Q: What does r²SCAN give for GaP2S3Y6 (space group C2/m)?
A: The centroid of the occupied P 3p PDOS (EF = 0) is -3.20 eV, the number of 3p electrons per sulfur atom in filled states is 4.7 and the centroid of the occupied S 3p PDOS (EF = 0) is -4.96 eV.

Q: What does r²SCAN give for Y4SiPS2 (space group P2/m)?
A: The centroid of the occupied S 3p PDOS (EF = 0) is -4.90 eV.

Q: What does r²SCAN give for C2MnNb4S4 (space group P2/m)?
A: The centroid of the occupied S 3p PDOS (EF = 0) is -4.38 eV.

Q: What does r²SCAN give for SnBiP2 (space group R-3m)?
A: The centroid of the occupied Bi 6p PDOS (EF = 0) is -4.07 eV, the number of 3p electrons per phosphorus atom in filled states is 3.7 and the centroid of the occupied P 3p PDOS (EF = 0) is -3.17 eV.